Computed values

Within PBEsol, Pd substituting for Au in Hf3Ir2Au3 (P-62m) (1 in 9) is found to have a substitution energy of -0.18 eV.

The (0001) facet of Ti-Mo compound TiMo$_{4}$ (R-3m, No. 166) (18.1 Å thick) was studied in optB86b-vdW (remark: doubtful: it includes the strain energy of another functional's geometry), where its surface energy equals 3.16 J/m2.